DFT-r2SCAN predicts that Hf₃TiRh₂ (P4/mmm) has a shear modulus G of 56.7 GPa, a Young's modulus (Y) of 151 GPa, a negative ratio of transverse to axial strain of 0.34, a density of 12.1 g/cm³, a hydrostatic bulk modulus of 154 GPa and a universal anisotropy index A^U of 0.08.

DFT-r2SCAN gives Ba₃Bi₂InO₉ (P-3m1) a shear modulus G of 74.6 GPa, a Young's modulus (Y) of 188 GPa, a negative ratio of transverse to axial strain of 0.26, a density of 7.70 g/cm³, a hydrostatic bulk modulus of 129 GPa and a universal anisotropy index A^U of 0.07.

DFT-r2SCAN gives Ag₃(PF₆)Br₂ (C2/m) a shear modulus G of 6.8 GPa, a Young's modulus (Y) of 18.6 GPa, a negative ratio of transverse to axial strain of 0.36, a density of 4.98 g/cm³, a hydrostatic bulk modulus of 20.3 GPa and a universal anisotropy index A^U of 1.7.

r2SCAN+U predicts that iron(III) selenite (P6₃/m) has a shear modulus G of 18.5 GPa, a Young's modulus (Y) of 46.3 GPa, a negative ratio of transverse to axial strain of 0.25, a density of 4.06 g/cm³, a hydrostatic bulk modulus of 29.1 GPa and a universal anisotropy index A^U of 1.6.

DFT-r2SCAN predicts that TlCu(SeO₄)(OH) (P2₁/m) has a shear modulus G of 14.7 GPa, a Young's modulus (Y) of 38.3 GPa, a negative ratio of transverse to axial strain of 0.30, a density of 5.75 g/cm³, a hydrostatic bulk modulus of 29.0 GPa and a universal anisotropy index A^U of 1.8.

r2SCAN+rVV10 gives (C₄H₁₀O₂N)Cl·H₂O (P1) a shear modulus G of 7.9 GPa, a Young's modulus (Y) of 20.3 GPa, a negative ratio of transverse to axial strain of 0.28, a density of 1.44 g/cm³, a hydrostatic bulk modulus of 14.7 GPa and a universal anisotropy index A^U of 0.96.

DFT-r2SCAN gives TaVGeC (P6₃mc) a shear modulus G of 107 GPa, a Young's modulus (Y) of 274 GPa, a negative ratio of transverse to axial strain of 0.28, a density of 10.1 g/cm³, a hydrostatic bulk modulus of 206 GPa and a universal anisotropy index A^U of 0.83.

DFT-r2SCAN predicts that Sr2UO5 (P21/c) has a shear modulus G of 39.3 GPa, a Young's modulus (Y) of 104 GPa, a negative ratio of transverse to axial strain of 0.32, a density of 6.30 g/cm³, a hydrostatic bulk modulus of 96.4 GPa and a universal anisotropy index A^U of 0.50. In the lab, Sr2UO5 (P21/c) shows a density of 6.08 g/cm³ (294.65 K).

DFT-r2SCAN predicts that Sc₂ZnAl₉ (P4/mmm) has a shear modulus G of 35.9 GPa, a Young's modulus (Y) of 95.2 GPa, a negative ratio of transverse to axial strain of 0.32, a density of 3.29 g/cm³, a hydrostatic bulk modulus of 90.6 GPa and a universal anisotropy index A^U of 0.90.

DFT-r2SCAN predicts that Rh₄PdPt₅ (P4/mmm) has a shear modulus G of 104 GPa, a Young's modulus (Y) of 274 GPa, a negative ratio of transverse to axial strain of 0.31, a density of 16.9 g/cm³, a hydrostatic bulk modulus of 244 GPa and a universal anisotropy index A^U of 0.29.

DFT-r2SCAN predicts that Ti3Rh2Pt (P4/mmm) has a shear modulus G of 67.0 GPa, a Young's modulus (Y) of 181 GPa, a negative ratio of transverse to axial strain of 0.35, a density of 10 g/cm³, a hydrostatic bulk modulus of 196 GPa and a universal anisotropy index A^U of 0.44.

DFT-r2SCAN gives Ti₃VFe₂ (P4/mmm) a shear modulus G of 87.8 GPa, a Young's modulus (Y) of 223 GPa, a negative ratio of transverse to axial strain of 0.27, a density of 6.18 g/cm³, a hydrostatic bulk modulus of 162 GPa and a universal anisotropy index A^U of 0.14.

DFT-r2SCAN predicts that Y₄Co₂Ga₅ (P2/m) has a shear modulus G of 31.5 GPa, a Young's modulus (Y) of 82.7 GPa, a negative ratio of transverse to axial strain of 0.31, a density of 6.11 g/cm³, a hydrostatic bulk modulus of 73.0 GPa and a universal anisotropy index A^U of 1.7.

r2SCAN+rVV10 predicts that SrCaMgSbP (Cmc21) has a shear modulus G of 28.2 GPa, a Young's modulus (Y) of 69.7 GPa, a negative ratio of transverse to axial strain of 0.24, a density of 3.57 g/cm³, a hydrostatic bulk modulus of 43.2 GPa and a universal anisotropy index A^U of 0.45.

DFT-r2SCAN gives Zr2CrPd9 (P4/mmm) a shear modulus G of 80.1 GPa, a Young's modulus (Y) of 208 GPa, a negative ratio of transverse to axial strain of 0.30, a density of 10.5 g/cm³, a hydrostatic bulk modulus of 174 GPa and a universal anisotropy index A^U of 0.33.

DFT-r2SCAN gives KYBeF6 (P21/m) a shear modulus G of 27.0 GPa, a Young's modulus (Y) of 69.3 GPa, a negative ratio of transverse to axial strain of 0.28, a density of 3.54 g/cm³, a hydrostatic bulk modulus of 49.1 GPa and a universal anisotropy index A^U of 1.1.